Relaxed structures from a DFT study of interstitial O at the coincidence interface of RhAl(110) with O-terminated α-quartz SiO2(0001)

They can include metastable forms and reference structures, such as a clean host or a free molecule. Learned potentials proposed many of the starting structures, and made any amorphous part.

A slab (Al61O73Rh61Si30, net moment 1.9 μB), relaxed in r2SCAN with the first 38 atoms held:
225
Lattice="0 8.4245 0 -14.8926 0 0 0 0 36.87" pbc="T T F"
Si -5.125 2.963 15.341
Si -7.641 7.001 15.289
Si -2.621 7.114 15.312
Si -10.2 2.523 15.372
Si -0.187 2.791 15.373
Si -12.622 6.789 15.406
O -1.437 8.027 15.895
O -3.936 3.695 16.121
O -11.61 2.44 16.175
O -14.025 6.661 16.205
O -8.972 6.839 16.205
O -6.437 7.47 16.239
O -1.427 2.673 16.416
O -6.325 2.757 16.416
O -9.073 2.814 16.507
O -14.063 3.468 16.507
O -3.625 6.866 16.564
O -11.574 7.216 16.624
Al -0.347 7.653 17.193
Al -12.498 3.417 17.413
Al -9.851 7.687 17.483
Al -3.614 3.521 17.828
Al -6.742 3.625 17.899
Al -0.682 3.595 17.859
Al -6.664 7.776 17.946
Al -9.608 3.59 18.023
Al -3.731 7.873 18.018
Rh -2.101 1.332 18.122
Al -12.581 7.77 18.12
Rh -14.122 1.272 18.214
Rh -8.294 1.284 18.189
Rh -11.154 1.368 18.217
Rh -5.258 1.433 18.183
Rh -11.219 5.459 18.215
Rh -14.065 5.607 18.196
Rh -8.239 5.644 18.19
Rh -5.18 5.597 18.221
Rh -2.212 5.625 18.195
O -2.749 1.038 6.5
O -8.439 1.5 6.645
O -6.136 5.408 6.628
O -11.153 5.582 6.606
O -4.102 1.056 6.682
O -13.624 1.513 6.815
O -1.944 4.701 6.778
O -10.154 6.41 7.567
O -5.233 6.353 7.574
O -12.614 2.353 7.749
O -7.538 2.225 7.77
Si -8.527 0.997 8.18
Si -3.429 1.279 8.244
Si -6.109 5.149 8.223
Si -11.075 5.219 8.18
Si -2.045 4.264 8.332
Si -13.467 1.124 8.382
O -2.78 2.787 8.406
O -10.401 3.881 8.716
O -7.963 8.016 8.658
O -12.765 8.184 8.82
O -2.747 8.322 8.807
O -5.372 3.909 8.883
O -9.789 1.351 9.118
O -0.624 3.973 9.096
O -2.641 5.586 9.109
O -4.755 1.387 9.22
O -7.346 5.526 9.182
O -12.264 5.624 9.189
O -14.658 1.446 9.415
Si -10.3 2.715 9.815
Si -7.878 6.906 9.822
Si -2.874 7.042 9.807
Si -12.751 6.986 9.907
Si -5.294 2.706 9.957
Si -0.334 2.789 10.14
O -11.738 2.402 10.496
O -9.327 6.581 10.476
O -14.213 6.782 10.521
O -4.343 6.966 10.496
O -6.757 2.419 10.594
O -1.681 2.393 10.93
O -9.271 3.175 10.969
O -1.808 7.322 11.014
O -6.887 7.451 10.974
O -4.261 3.161 11.122
O -11.749 7.338 11.129
O -14.118 3.273 11.211
Si -5.421 7.315 11.644
Si -12.656 2.884 11.743
Si -7.829 2.985 11.664
Si -10.259 7.104 11.69
Si -0.36 7.159 11.69
Si -2.863 2.931 11.886
O -9.689 0.086 12.223
O -7.354 4.411 12.237
O -5.077 0.289 12.391
O -12.022 4.199 12.415
O -14.748 0.049 12.514
O -2.445 4.347 12.542
O -12.723 1.697 12.84
O -0.383 5.97 12.783
O -5.463 6.132 12.751
O -7.978 1.952 12.901
O -10.267 6.045 12.926
O -3.006 1.811 13.031
Si -8.834 0.705 13.44
Si -6.4 4.995 13.406
Si -13.698 0.651 13.589
Si -4.081 0.746 13.585
Si -11.129 4.848 13.581
Si -1.36 4.96 13.559
O -5.506 3.807 14.017
O -0.426 3.776 14.144
O -3.324 7.839 14.069
O -7.843 8.046 14.074
O -10.203 3.737 14.289
O -12.767 7.931 14.273
O -9.878 1.15 14.602
O -7.311 5.573 14.606
O -12.121 5.423 14.739
O -14.468 1.421 14.796
O -4.812 1.446 14.835
O -2.077 5.683 14.8
Al -0.717 1.442 20.14
Al -6.707 1.459 20.131
Al -3.686 1.471 20.078
Rh -2.199 3.541 20.115
Rh -14.125 3.569 20.133
Al -6.684 5.682 20.124
Al -3.691 5.668 20.149
Al -0.728 5.675 20.113
Al -9.66 1.449 20.168
Al -12.636 1.463 20.165
Rh -11.14 3.546 20.187
Rh -8.15 3.574 20.159
Rh -5.186 3.57 20.156
Al -12.631 5.651 20.191
Al -9.665 5.678 20.162
Rh -14.134 7.744 20.191
Rh -11.119 7.768 20.186
Rh -8.163 7.779 20.187
Rh -5.187 7.797 20.16
Rh -2.221 7.801 20.169
Rh -14.12 1.458 22.25
Rh -5.182 1.466 22.249
Al -12.636 3.564 22.226
Al -9.66 3.57 22.23
Al -6.661 3.573 22.227
Al -3.696 3.569 22.207
Al -0.711 3.569 22.195
Rh -2.207 5.669 22.244
Al -12.634 7.776 22.225
Al -6.683 7.785 22.225
Al -3.687 7.79 22.215
Al -0.728 7.777 22.23
Rh -11.141 1.46 22.285
Rh -8.168 1.48 22.271
Rh -2.21 1.481 22.254
Rh -14.13 5.675 22.271
Rh -11.14 5.677 22.28
Rh -8.158 5.672 22.276
Rh -5.187 5.689 22.259
Al -9.641 7.778 22.251
Al -6.677 1.471 24.339
Al -3.69 1.473 24.348
Al -0.714 1.471 24.326
Rh -14.119 3.579 24.326
Rh -5.187 3.579 24.337
Rh -2.206 3.592 24.329
Al -3.696 5.681 24.348
Rh -14.123 7.787 24.342
Rh -5.187 7.787 24.349
Rh -2.21 7.784 24.335
Al -12.629 1.468 24.358
Al -9.66 1.471 24.376
Rh -11.141 3.58 24.357
Rh -8.165 3.576 24.355
Al -12.638 5.682 24.36
Al -9.649 5.679 24.368
Al -6.673 5.68 24.365
Al -0.722 5.684 24.361
Rh -11.143 7.784 24.359
Rh -8.163 7.792 24.356
Rh -14.111 1.473 26.372
Rh -11.148 1.471 26.434
Rh -8.163 1.47 26.424
Rh -5.207 1.489 26.393
Rh -2.176 1.483 26.375
Rh -14.117 5.689 26.408
Rh -11.142 5.682 26.426
Rh -8.168 5.679 26.43
Rh -5.185 5.653 26.427
Rh -2.215 5.689 26.42
Al -12.637 3.58 26.479
Al -9.655 3.573 26.495
Al -6.689 3.578 26.491
Al -3.691 3.582 26.479
Al -0.704 3.569 26.468
Al -12.639 7.788 26.491
Al -9.66 7.789 26.493
Al -6.677 7.78 26.482
Al -3.696 7.777 26.478
Al -0.728 7.809 26.516
Al -3.687 1.391 28.384
Rh -11.149 3.557 28.482
Rh -8.159 3.572 28.496
Rh -2.225 3.605 28.5
Rh -14.129 3.674 28.464
Rh -14.122 7.674 28.485
Rh -2.247 7.733 28.55
Rh -11.149 7.799 28.486
Rh -8.163 7.783 28.48
Rh -5.216 7.766 28.459
Al -12.758 1.466 28.634
Al -9.65 1.46 28.616
Rh -5.159 3.543 28.569
Al -12.599 5.675 28.632
Al -9.666 5.683 28.628
Al -6.663 5.662 28.649
Al -0.758 5.682 28.63
Al -6.671 1.468 28.652
Rh -0.552 1.46 28.748
Al -3.705 5.693 28.669
Al -1.991 0.95 30.511
Al -3.675 3.189 30.453
O -3.01 1.971 31.468

A slab (Al61O72Rh61Si30, net moment 0.1 μB), relaxed in r2SCAN with the first 38 atoms held:
224
Lattice="0 8.4245 0 -14.8926 0 0 0 0 36.87" pbc="T T F"
Si -5.125 2.963 15.341
Si -7.641 7.001 15.289
Si -2.621 7.114 15.312
Si -10.2 2.523 15.372
Si -0.187 2.791 15.373
Si -12.622 6.789 15.406
O -1.437 8.027 15.895
O -3.936 3.695 16.121
O -11.61 2.44 16.175
O -14.025 6.661 16.205
O -8.972 6.839 16.205
O -6.437 7.47 16.239
O -1.427 2.673 16.416
O -6.325 2.757 16.416
O -9.073 2.814 16.507
O -14.063 3.468 16.507
O -3.625 6.866 16.564
O -11.574 7.216 16.624
Al -0.347 7.653 17.193
Al -12.498 3.417 17.413
Al -9.851 7.687 17.483
Al -3.614 3.521 17.828
Al -6.742 3.625 17.899
Al -0.682 3.595 17.859
Al -6.664 7.776 17.946
Al -9.608 3.59 18.023
Al -3.731 7.873 18.018
Rh -2.101 1.332 18.122
Al -12.581 7.77 18.12
Rh -14.122 1.272 18.214
Rh -8.294 1.284 18.189
Rh -11.154 1.368 18.217
Rh -5.258 1.433 18.183
Rh -11.219 5.459 18.215
Rh -14.065 5.607 18.196
Rh -8.239 5.644 18.19
Rh -5.18 5.597 18.221
Rh -2.212 5.625 18.195
O -2.746 1.034 6.499
O -8.441 1.5 6.644
O -6.127 5.423 6.632
O -11.154 5.582 6.606
O -4.099 1.052 6.683
O -13.62 1.515 6.816
O -1.947 4.705 6.78
O -10.155 6.41 7.567
O -5.23 6.364 7.588
O -7.54 2.225 7.769
O -12.613 2.355 7.752
Si -8.528 0.998 8.179
Si -3.429 1.279 8.245
Si -11.076 5.219 8.18
Si -6.107 5.154 8.226
Si -2.045 4.264 8.333
Si -13.466 1.124 8.382
O -2.78 2.787 8.407
O -10.402 3.882 8.716
O -7.965 8.016 8.656
O -12.764 8.185 8.821
O -2.745 8.324 8.812
O -5.372 3.911 8.881
O -9.79 1.351 9.118
O -0.623 3.972 9.094
O -2.639 5.586 9.112
O -4.757 1.388 9.217
O -7.348 5.526 9.182
O -12.266 5.624 9.189
O -14.659 1.445 9.414
Si -10.301 2.714 9.815
Si -7.879 6.907 9.82
Si -2.873 7.042 9.809
Si -12.751 6.986 9.907
Si -5.294 2.708 9.955
Si -0.333 2.789 10.139
O -11.738 2.401 10.497
O -9.327 6.582 10.476
O -14.214 6.783 10.52
O -4.344 6.965 10.496
O -6.757 2.42 10.593
O -1.68 2.394 10.93
O -9.271 3.175 10.968
O -1.809 7.322 11.017
O -6.887 7.452 10.972
O -4.26 3.161 11.119
O -11.75 7.337 11.131
O -14.117 3.273 11.209
Si -5.422 7.315 11.644
Si -12.655 2.884 11.743
Si -7.829 2.985 11.664
Si -10.259 7.103 11.69
Si -0.36 7.159 11.691
Si -2.863 2.932 11.885
O -9.689 0.086 12.223
O -7.355 4.411 12.238
O -5.077 0.289 12.39
O -12.022 4.199 12.415
O -14.748 0.049 12.515
O -2.445 4.347 12.541
O -12.723 1.698 12.841
O -0.382 5.97 12.783
O -5.464 6.132 12.751
O -7.978 1.951 12.899
O -10.267 6.045 12.927
O -3.007 1.811 13.029
Si -8.834 0.704 13.44
Si -6.401 4.995 13.406
Si -13.698 0.651 13.59
Si -4.081 0.746 13.584
Si -11.129 4.848 13.581
Si -1.36 4.96 13.558
O -5.506 3.807 14.017
O -0.427 3.775 14.144
O -3.325 7.84 14.07
O -7.843 8.046 14.074
O -10.203 3.737 14.289
O -12.767 7.931 14.273
O -9.878 1.15 14.602
O -7.311 5.573 14.606
O -12.121 5.423 14.739
O -14.468 1.421 14.797
O -4.812 1.447 14.834
O -2.078 5.683 14.799
Al -0.719 1.442 20.142
Al -6.705 1.459 20.131
Al -3.685 1.471 20.08
Rh -2.199 3.541 20.119
Rh -14.128 3.569 20.134
Al -6.682 5.682 20.124
Al -0.73 5.675 20.115
Al -9.66 1.449 20.166
Al -12.64 1.463 20.165
Rh -11.142 3.546 20.184
Rh -8.148 3.574 20.156
Rh -5.184 3.57 20.157
Al -12.634 5.651 20.19
Al -9.666 5.678 20.16
Al -3.69 5.668 20.151
Rh -14.136 7.743 20.191
Rh -11.12 7.768 20.184
Rh -8.162 7.779 20.183
Rh -5.185 7.797 20.162
Rh -2.222 7.8 20.174
Al -12.64 3.564 22.224
Al -9.661 3.57 22.223
Al -6.658 3.573 22.225
Al -3.693 3.568 22.211
Al -0.714 3.568 22.2
Al -12.638 7.776 22.223
Al -9.64 7.778 22.245
Al -6.681 7.786 22.222
Al -3.686 7.79 22.221
Al -0.729 7.777 22.235
Rh -14.125 1.458 22.252
Rh -11.142 1.46 22.279
Rh -8.167 1.48 22.265
Rh -5.179 1.467 22.253
Rh -2.211 1.48 22.264
Rh -14.133 5.675 22.272
Rh -11.142 5.677 22.275
Rh -8.157 5.672 22.27
Rh -5.184 5.689 22.261
Rh -2.207 5.669 22.254
Al -12.625 1.467 24.344
Al -6.677 1.471 24.334
Al -0.723 1.472 24.344
Rh -14.122 3.578 24.327
Rh -11.142 3.582 24.348
Rh -8.167 3.577 24.343
Rh -5.185 3.579 24.341
Rh -2.207 3.589 24.346
Rh -14.127 7.788 24.343
Rh -11.142 7.783 24.35
Rh -8.162 7.792 24.347
Al -9.66 1.471 24.365
Al -3.687 1.474 24.363
Al -12.641 5.683 24.357
Al -9.649 5.68 24.359
Al -6.674 5.682 24.358
Al -3.696 5.681 24.355
Al -0.721 5.682 24.369
Rh -5.186 7.79 24.351
Rh -2.209 7.785 24.354
Rh -14.091 1.471 26.357
Rh -11.144 1.472 26.422
Rh -8.167 1.47 26.411
Rh -5.214 1.491 26.399
Rh -2.186 1.492 26.421
Rh -14.116 5.689 26.406
Rh -11.139 5.683 26.418
Rh -8.171 5.683 26.418
Rh -5.19 5.657 26.424
Rh -2.215 5.677 26.437
Al -12.631 3.583 26.472
Al -9.656 3.574 26.483
Al -6.702 3.581 26.467
Al -3.694 3.58 26.499
Al -0.697 3.562 26.494
Al -12.633 7.785 26.479
Al -9.659 7.791 26.481
Al -6.683 7.782 26.477
Al -3.698 7.783 26.488
Al -0.729 7.814 26.537
Al -3.752 1.386 28.439
Rh -11.142 3.56 28.474
Rh -8.162 3.572 28.48
Rh -14.103 3.696 28.472
Rh -14.097 7.67 28.483
Rh -11.142 7.8 28.475
Rh -8.173 7.787 28.473
Rh -5.233 7.758 28.461
Al -12.723 1.471 28.634
Al -9.65 1.465 28.611
Al -6.699 1.462 28.646
Rh -5.208 3.562 28.551
Rh -2.226 3.581 28.555
Al -12.571 5.68 28.639
Al -9.66 5.682 28.629
Al -3.715 5.695 28.635
Al -0.753 5.692 28.621
Rh -2.256 7.753 28.556
Rh -0.469 1.468 28.722
Al -6.694 5.672 28.652
Al -1.964 1.12 30.442
Al -3.731 3.247 30.425

A slab (Al61O73Rh61Si30, net moment 0.1 μB), relaxed in r2SCAN with the first 38 atoms held:
225
Lattice="0 8.4245 0 -14.8926 0 0 0 0 36.87" pbc="T T F"
Si -5.125 2.963 15.341
Si -7.641 7.001 15.289
Si -2.621 7.114 15.312
Si -10.2 2.523 15.372
Si -0.187 2.791 15.373
Si -12.622 6.789 15.406
O -1.437 8.027 15.895
O -3.936 3.695 16.121
O -11.61 2.44 16.175
O -14.025 6.661 16.205
O -8.972 6.839 16.205
O -6.437 7.47 16.239
O -1.427 2.673 16.416
O -6.325 2.757 16.416
O -9.073 2.814 16.507
O -14.063 3.468 16.507
O -3.625 6.866 16.564
O -11.574 7.216 16.624
Al -0.347 7.653 17.193
Al -12.498 3.417 17.413
Al -9.851 7.687 17.483
Al -3.614 3.521 17.828
Al -6.742 3.625 17.899
Al -0.682 3.595 17.859
Al -6.664 7.776 17.946
Al -9.608 3.59 18.023
Al -3.731 7.873 18.018
Rh -2.101 1.332 18.122
Al -12.581 7.77 18.12
Rh -14.122 1.272 18.214
Rh -8.294 1.284 18.189
Rh -11.154 1.368 18.217
Rh -5.258 1.433 18.183
Rh -11.219 5.459 18.215
Rh -14.065 5.607 18.196
Rh -8.239 5.644 18.19
Rh -5.18 5.597 18.221
Rh -2.212 5.625 18.195
O -2.749 1.035 6.499
O -8.439 1.499 6.645
O -6.135 5.409 6.628
O -11.153 5.582 6.607
O -4.102 1.056 6.682
O -13.623 1.513 6.816
O -1.945 4.703 6.779
O -10.153 6.41 7.568
O -5.233 6.354 7.576
O -12.614 2.353 7.749
O -7.537 2.224 7.769
Si -8.527 0.997 8.18
Si -3.43 1.279 8.244
Si -6.109 5.15 8.224
Si -11.075 5.219 8.18
Si -2.045 4.264 8.332
Si -13.467 1.124 8.382
O -2.779 2.786 8.406
O -10.401 3.881 8.716
O -7.963 8.016 8.658
O -12.765 8.184 8.82
O -2.748 8.321 8.808
O -5.371 3.909 8.883
O -9.788 1.351 9.118
O -0.624 3.973 9.095
O -2.641 5.585 9.11
O -4.756 1.387 9.22
O -7.346 5.526 9.182
O -12.264 5.624 9.19
O -14.658 1.446 9.415
Si -10.3 2.715 9.815
Si -7.878 6.906 9.822
Si -2.874 7.041 9.807
Si -12.751 6.986 9.907
Si -5.294 2.706 9.957
Si -0.334 2.789 10.14
O -11.738 2.402 10.496
O -9.327 6.581 10.476
O -14.213 6.782 10.521
O -4.344 6.965 10.496
O -6.757 2.419 10.594
O -1.681 2.394 10.93
O -9.271 3.175 10.969
O -1.808 7.322 11.014
O -6.887 7.451 10.974
O -4.26 3.161 11.122
O -11.749 7.338 11.13
O -14.118 3.273 11.21
Si -5.421 7.315 11.645
Si -12.656 2.884 11.743
Si -7.829 2.985 11.664
Si -10.259 7.104 11.69
Si -0.36 7.159 11.69
Si -2.863 2.932 11.886
O -9.689 0.086 12.223
O -7.355 4.411 12.238
O -5.077 0.289 12.392
O -12.022 4.199 12.415
O -14.748 0.049 12.514
O -2.446 4.347 12.542
O -12.723 1.697 12.84
O -0.383 5.97 12.783
O -5.463 6.132 12.752
O -7.978 1.952 12.901
O -10.267 6.045 12.926
O -3.006 1.811 13.031
Si -8.834 0.705 13.44
Si -6.4 4.995 13.406
Si -13.698 0.651 13.589
Si -4.081 0.746 13.585
Si -11.129 4.848 13.581
Si -1.36 4.96 13.559
O -5.506 3.806 14.016
O -0.426 3.776 14.144
O -3.324 7.839 14.069
O -7.843 8.046 14.074
O -10.203 3.737 14.289
O -12.767 7.931 14.273
O -9.878 1.15 14.602
O -7.311 5.573 14.606
O -12.121 5.423 14.739
O -14.468 1.421 14.796
O -4.811 1.446 14.836
O -2.077 5.683 14.8
Al -0.718 1.443 20.141
Al -6.706 1.46 20.132
Al -3.686 1.471 20.08
Rh -2.2 3.542 20.118
Rh -14.125 3.569 20.133
Al -6.683 5.682 20.125
Al -3.691 5.668 20.149
Al -0.729 5.673 20.113
Al -9.66 1.449 20.169
Al -12.637 1.462 20.166
Rh -11.141 3.546 20.185
Rh -8.149 3.576 20.158
Rh -5.184 3.57 20.158
Al -12.631 5.65 20.19
Al -9.664 5.677 20.162
Rh -14.134 7.743 20.189
Rh -11.117 7.767 20.184
Rh -8.162 7.777 20.184
Rh -5.186 7.797 20.161
Rh -2.221 7.8 20.17
Al -12.635 3.562 22.225
Al -9.661 3.567 22.227
Al -6.661 3.572 22.227
Al -3.696 3.567 22.209
Al -0.712 3.567 22.194
Rh -2.207 5.667 22.249
Al -12.633 7.775 22.218
Al -9.638 7.781 22.246
Al -6.684 7.788 22.222
Al -3.688 7.791 22.213
Al -0.728 7.777 22.225
Rh -14.123 1.458 22.253
Rh -11.145 1.46 22.288
Rh -8.165 1.48 22.266
Rh -5.181 1.467 22.257
Rh -2.21 1.481 22.261
Rh -14.128 5.671 22.27
Rh -11.139 5.676 22.28
Rh -8.159 5.672 22.277
Rh -5.186 5.691 22.262
Al -0.716 1.468 24.343
Rh -14.12 3.575 24.329
Rh -8.168 3.565 24.346
Rh -5.186 3.582 24.345
Rh -2.204 3.584 24.337
Rh -14.121 7.785 24.33
Rh -8.161 7.802 24.348
Rh -2.212 7.783 24.334
Al -12.643 1.467 24.37
Al -9.659 1.471 24.371
Al -6.668 1.473 24.356
Al -3.687 1.476 24.363
Rh -11.143 3.579 24.359
Al -12.628 5.678 24.361
Al -9.645 5.679 24.368
Al -6.682 5.682 24.359
Al -3.702 5.677 24.352
Al -0.717 5.68 24.354
Rh -11.139 7.784 24.352
Rh -5.188 7.79 24.353
Rh -14.135 1.453 26.421
Rh -11.154 1.472 26.432
Rh -8.165 1.465 26.422
Rh -5.18 1.502 26.435
Rh -2.179 1.476 26.42
Rh -14.106 5.694 26.4
Rh -11.13 5.679 26.438
Rh -8.164 5.687 26.42
Rh -5.204 5.656 26.436
Rh -2.215 5.673 26.411
Al -3.711 7.794 26.445
Al -12.645 3.574 26.476
Al -9.652 3.582 26.488
Al -6.707 3.583 26.466
Al -3.688 3.573 26.477
Al -0.69 3.564 26.459
Al -12.619 7.79 26.452
Al -9.66 7.785 26.481
Al -6.675 7.787 26.479
Al -0.711 7.801 26.469
Rh -8.162 3.456 28.477
Rh -11.154 3.564 28.474
Rh -5.199 3.57 28.544
Rh -14.131 3.664 28.456
Rh -2.211 3.653 28.518
Rh -14.104 7.684 28.473
Rh -2.204 7.695 28.466
Rh -11.163 7.79 28.468
Rh -5.181 7.789 28.451
Rh -8.175 7.889 28.46
Al -3.562 1.398 28.552
Al -12.783 1.475 28.641
Al -9.689 1.46 28.609
Al -6.663 1.453 28.62
Al -12.614 5.661 28.649
Al -3.718 5.731 28.565
Al -0.704 5.665 28.609
Al -9.676 5.667 28.69
Al -6.68 5.677 28.706
Rh -0.672 1.496 28.848
O -8.184 5.894 29.661
Al -0.712 8.126 30.342
Al -3.678 3.555 30.361

A slab (Al61O73Rh61Si30, net moment 0.1 μB), relaxed in r2SCAN with the first 38 atoms held:
225
Lattice="0 8.4245 0 -14.8926 0 0 0 0 36.87" pbc="T T F"
Si -5.125 2.963 15.341
Si -7.641 7.001 15.289
Si -2.621 7.114 15.312
Si -10.2 2.523 15.372
Si -0.187 2.791 15.373
Si -12.622 6.789 15.406
O -1.437 8.027 15.895
O -3.936 3.695 16.121
O -11.61 2.44 16.175
O -14.025 6.661 16.205
O -8.972 6.839 16.205
O -6.437 7.47 16.239
O -1.427 2.673 16.416
O -6.325 2.757 16.416
O -9.073 2.814 16.507
O -14.063 3.468 16.507
O -3.625 6.866 16.564
O -11.574 7.216 16.624
Al -0.347 7.653 17.193
Al -12.498 3.417 17.413
Al -9.851 7.687 17.483
Al -3.614 3.521 17.828
Al -6.742 3.625 17.899
Al -0.682 3.595 17.859
Al -6.664 7.776 17.946
Al -9.608 3.59 18.023
Al -3.731 7.873 18.018
Rh -2.101 1.332 18.122
Al -12.581 7.77 18.12
Rh -14.122 1.272 18.214
Rh -8.294 1.284 18.189
Rh -11.154 1.368 18.217
Rh -5.258 1.433 18.183
Rh -11.219 5.459 18.215
Rh -14.065 5.607 18.196
Rh -8.239 5.644 18.19
Rh -5.18 5.597 18.221
Rh -2.212 5.625 18.195
O -2.749 1.038 6.5
O -8.439 1.5 6.645
O -6.136 5.408 6.628
O -11.153 5.582 6.606
O -4.102 1.056 6.682
O -13.624 1.513 6.815
O -1.944 4.701 6.778
O -10.154 6.41 7.567
O -5.233 6.353 7.574
O -12.614 2.353 7.749
O -7.538 2.225 7.77
Si -8.527 0.997 8.18
Si -3.429 1.279 8.244
Si -6.109 5.149 8.223
Si -11.075 5.219 8.18
Si -2.045 4.264 8.332
Si -13.467 1.124 8.382
O -2.78 2.787 8.406
O -10.401 3.881 8.716
O -7.963 8.016 8.658
O -12.765 8.184 8.82
O -2.747 8.322 8.807
O -5.372 3.909 8.883
O -9.789 1.351 9.118
O -0.624 3.973 9.096
O -2.641 5.586 9.109
O -4.755 1.387 9.22
O -7.346 5.526 9.182
O -12.264 5.624 9.189
O -14.658 1.446 9.415
Si -10.3 2.715 9.815
Si -7.878 6.906 9.822
Si -2.874 7.042 9.807
Si -12.751 6.986 9.907
Si -5.294 2.706 9.957
Si -0.334 2.789 10.14
O -11.738 2.402 10.496
O -9.327 6.581 10.476
O -14.213 6.782 10.521
O -4.343 6.966 10.496
O -6.757 2.419 10.594
O -1.681 2.393 10.93
O -9.271 3.175 10.969
O -1.808 7.322 11.014
O -6.887 7.451 10.974
O -4.261 3.161 11.122
O -11.749 7.338 11.129
O -14.118 3.273 11.211
Si -5.421 7.315 11.644
Si -12.656 2.884 11.743
Si -7.829 2.985 11.664
Si -10.259 7.104 11.69
Si -0.36 7.159 11.69
Si -2.863 2.931 11.886
O -9.689 0.086 12.223
O -7.354 4.411 12.237
O -5.077 0.289 12.391
O -12.022 4.199 12.415
O -14.748 0.049 12.514
O -2.445 4.347 12.542
O -12.723 1.697 12.84
O -0.383 5.97 12.783
O -5.463 6.132 12.751
O -7.978 1.952 12.901
O -10.267 6.045 12.926
O -3.006 1.811 13.031
Si -8.834 0.705 13.44
Si -6.4 4.995 13.406
Si -13.698 0.651 13.589
Si -4.081 0.746 13.585
Si -11.129 4.848 13.581
Si -1.36 4.96 13.559
O -5.506 3.807 14.017
O -0.426 3.776 14.144
O -3.324 7.839 14.069
O -7.843 8.046 14.074
O -10.203 3.737 14.289
O -12.767 7.931 14.273
O -9.878 1.15 14.602
O -7.311 5.573 14.606
O -12.121 5.423 14.739
O -14.468 1.421 14.796
O -4.812 1.446 14.835
O -2.077 5.683 14.8
Al -0.717 1.442 20.14
Al -6.707 1.459 20.131
Al -3.686 1.471 20.078
Rh -2.199 3.541 20.115
Rh -14.125 3.569 20.133
Al -6.684 5.682 20.124
Al -3.691 5.668 20.149
Al -0.728 5.675 20.113
Al -9.66 1.449 20.168
Al -12.636 1.463 20.165
Rh -11.14 3.546 20.187
Rh -8.15 3.574 20.159
Rh -5.186 3.57 20.156
Al -12.631 5.651 20.191
Al -9.665 5.678 20.162
Rh -14.134 7.744 20.191
Rh -11.119 7.768 20.186
Rh -8.163 7.779 20.187
Rh -5.187 7.797 20.16
Rh -2.221 7.801 20.169
Rh -14.12 1.458 22.25
Rh -5.182 1.466 22.249
Al -12.636 3.564 22.226
Al -9.66 3.57 22.23
Al -6.661 3.573 22.227
Al -3.696 3.569 22.207
Al -0.711 3.569 22.195
Rh -2.207 5.669 22.244
Al -12.634 7.776 22.225
Al -6.683 7.785 22.225
Al -3.687 7.79 22.215
Al -0.728 7.777 22.23
Rh -11.141 1.46 22.285
Rh -8.168 1.48 22.271
Rh -2.21 1.481 22.254
Rh -14.13 5.675 22.271
Rh -11.14 5.677 22.28
Rh -8.158 5.672 22.276
Rh -5.187 5.689 22.259
Al -9.641 7.778 22.251
Al -6.677 1.471 24.339
Al -3.69 1.473 24.348
Al -0.714 1.471 24.326
Rh -14.119 3.579 24.326
Rh -5.187 3.579 24.337
Rh -2.206 3.592 24.329
Al -3.696 5.681 24.348
Rh -14.123 7.787 24.342
Rh -5.187 7.787 24.349
Rh -2.21 7.784 24.335
Al -12.629 1.468 24.358
Al -9.66 1.471 24.376
Rh -11.141 3.58 24.357
Rh -8.165 3.576 24.355
Al -12.638 5.682 24.36
Al -9.649 5.679 24.368
Al -6.673 5.68 24.365
Al -0.722 5.684 24.361
Rh -11.143 7.784 24.359
Rh -8.163 7.792 24.356
Rh -14.111 1.473 26.372
Rh -11.148 1.471 26.434
Rh -8.163 1.47 26.424
Rh -5.207 1.489 26.393
Rh -2.176 1.483 26.375
Rh -14.117 5.689 26.408
Rh -11.142 5.682 26.426
Rh -8.168 5.679 26.43
Rh -5.185 5.653 26.427
Rh -2.215 5.689 26.42
Al -12.637 3.58 26.479
Al -9.655 3.573 26.495
Al -6.689 3.578 26.491
Al -3.691 3.582 26.479
Al -0.704 3.569 26.468
Al -12.639 7.788 26.491
Al -9.66 7.789 26.493
Al -6.677 7.78 26.482
Al -3.696 7.777 26.478
Al -0.728 7.809 26.516
Al -3.687 1.391 28.384
Rh -11.149 3.557 28.482
Rh -8.159 3.572 28.496
Rh -2.225 3.605 28.5
Rh -14.129 3.674 28.464
Rh -14.122 7.674 28.485
Rh -2.247 7.733 28.55
Rh -11.149 7.799 28.486
Rh -8.163 7.783 28.48
Rh -5.216 7.766 28.459
Al -12.758 1.466 28.634
Al -9.65 1.46 28.616
Rh -5.159 3.543 28.569
Al -12.599 5.675 28.632
Al -9.666 5.683 28.628
Al -6.663 5.662 28.649
Al -0.758 5.682 28.63
Al -6.671 1.468 28.652
Rh -0.552 1.46 28.748
Al -3.705 5.693 28.669
Al -1.991 0.95 30.511
Al -3.675 3.189 30.453
O -3.01 1.971 31.468
